{"compound": "Ar at the Cu(111)/TiN(111) coincidence interface with N-terminated TiN", "system": "substituting on the most open Cu site, one solute atom per 0.66 nm², matched at 4:3 surface cells, rotated by 30°, TiN strained by -2.4% and -2.4%", "method": "r²SCAN", "remark": "not checked against measurements; an idealized interface, with no sites tried inside the TiN", "segregation energy from a substitutional site in bulk Cu (negative if bound) [eV]": 0.27}
{"compound": "pristine (10-10) face of GaN", "system": "ordered monolayer of the carboxylic acid C7H5F9O2 (R-COOH → RCOO* + H*, R = 1H,1H,2H,2H-perfluorohexyl, H* on a surface anion), 2.43 molecules per nm², 2 per cell", "method": "rev-vdW-DF2", "remark": "this kind of calculation missed its lab check; such changes were mostly too negative", "change in work function on coating (the step in the vacuum level, with no band bending) [eV]": -0.10}
{"compound": "In-Ga-O in the amorphous phase (In:Ga at. ratio 1:5)", "system": "Ga atom (bonded to 4 O; 3.71 Å from the defect) at an O vacancy (charge +2; the missing O was bonded to 1 In and 2 Ga; nearest metals Ga at 1.9 Å, In at 2.2 Å, Ga at 2.3 Å, Ga at 3.2 Å and Ga at 3.3 Å)", "method": "HSE06 on r2SCAN geometries", "remark": "such values missed their lab check; a learned potential made the glass", "quadrupole coupling C_Q of ⁷¹Ga [MHz]": -23.1}
{"compound": "monolayer MoS2, with one top S in 16 missing", "system": "reaction WF6 → WF5* + F* (dissociative adsorption), 1.40 nm² cell", "method": "r2SCAN+rVV10", "remark": "the saddle covers only part of the step", "W-S distance at the transition state (a bond that the reaction forms) [Å]": 3.83, "F-Mo distance at the transition state (a bond that the reaction forms) [Å]": 2.23, "W-F distance at the transition state (a bond that the reaction breaks) [Å]": 2.70, "lower bound on the transition state's imaginary frequency [cm-1]": 44}
{"compound": "CH3C(CH2)(CH3)N* dissociation to CH3C(CH2)CH3* + N* over Si-precovered, Si-terminated Mo3Si(110) (14.8 adatoms/nm²)", "system": "1.35 nm² cell", "method": "rev-vdW-DF2", "remark": "not checked against measurements; the surface itself rearranges; an adsorbed state may be short-lived; the layer rearranges into a higher form than its reference, and a lower one may exist; the layer rearranges into a lower form than its reference; the layer has a lower arrangement that the search missed", "reaction energy (each species adsorbed separately) [eV]": -0.37}
{"compound": "monoclinic HfO2", "space_group": "P21/c", "system": "C on O's site next to Lu on Hf's site, charge +2, spin 1/2, on the O site with 3 Hf at a mean 2.08 Å, about C1 symmetry, nucleus: C with 2 O at 1.37 to 1.41 Å, 2 Hf at 2.30 to 2.50 Å and 1 Lu at 2.65 Å, part of the defect and with the most spin", "method": "DD-PBE0 on HSE06 geometries", "isotropic ¹³C hyperfine coupling a [MHz]": 79.4, "axial ¹³C hyperfine coupling b (A∥ = a + 2b) [MHz]": 58.9, "net spin on the atom (in its Voronoi cell) [electrons]": 0.537}
{"compound": "amorphous 4:1:1 indium-gallium-zinc oxide", "system": "In atom (bonded to 6 O at 2.03 to 2.39 Å), defect-free, quenched sample 6", "method": "LAK on r2SCAN geometries", "remark": "such values missed their lab check, which had only other elements; a learned potential made the glass", "quadrupole coupling C_Q of ¹¹⁵In [MHz]": -360}
{"compound": "MoC", "space_group": "P-6m2", "system": "Os on Mo's site", "method": "r²SCAN", "Bader charge of Os [e]": 0.66, "magnetic moment of Os [μB]": 0, "relaxation volume [Å³]": -1.3, "shortest Os-C distance [Å]": 2.17, "shortest Os-Mo distance [Å]": 2.82}
{"compound": "a shorted capacitor of polar (Pca21) Hf0.5Zr0.5O2 (111) between Pt(111) electrodes", "system": "6 cation planes thick, ordered alloy, fcc Pt strained to fit the film, abrupt single-domain model, polarization counted from cubic fluorite, with 1/2 O added and 1/2 H added for each outermost cation at its top interface, polarized away from the top interface, planes counted from the interface that the polarization points away from", "method": "r2SCAN+rVV10", "remark": "not checked against measurements; an electrode reconstructed", "mean cation Bader charge in cation plane 1 [e]": 2.66, "mean cation Bader charge in cation plane 2 [e]": 2.68, "mean cation Bader charge in cation plane 3 [e]": 2.67, "mean cation Bader charge in cation plane 4 [e]": 2.67, "mean cation Bader charge in cation plane 5 [e]": 2.67, "mean cation Bader charge in cation plane 6 [e]": 2.58}
{"compound": "AlN(0001) with Al on-top site coverages θ(OH) = 0.75 and θ(H2O) = 0.25", "system": "band of the torsion of OH2 bonded to Al (mixed with the Al-O stretch of OH bonded to Al; one mode per cell), 1.0 nm² cell", "method": "GGA-PBEsol", "remark": "not checked against measurements; the slab has an unscreened polarization field", "infrared intensity (per cell, field normal to the surface) [km/mol]": 5.0}
{"compound": "In-Zn-O in the amorphous phase (In:Zn at. ratio 2:1)", "system": "O atom (bonded to 2 In and 2 Zn; 3.06 Å from the defect) at interstitial H (charge +1; as a hydroxyl; nearest metals Zn at 2.4 Å, In at 2.6 Å, Zn at 2.8 Å, In at 2.9 Å and In at 2.9 Å)", "method": "r²SCAN", "remark": "not checked against measurements; a learned potential made the glass; without the cell's charged background, about 0.2 eV higher per unit of positive charge; with the core hole its sign may differ", "initial-state O 1s binding-energy shift (relative to its element's mean in the defect-free film) [eV]": 0.27, "initial-state O 1s binding-energy shift (relative to the same atom without the defect) [eV]": 0.16}
{"compound": "alpha-aluminum oxide", "system": "substitutional Mg impurity at the Al site paired with a substitutional Ge impurity at the Al site, in its lowest form at each charge", "method": "HSE", "remark": "not checked against measurements", "transition level above valence band (+1/0) [eV]": 0.21, "pressure coefficient of the transition level's height above the valence band (+1/0) [meV/GPa]": -9, "pressure coefficient of the transition level's depth below the conduction band (+1/0) [meV/GPa]": 61}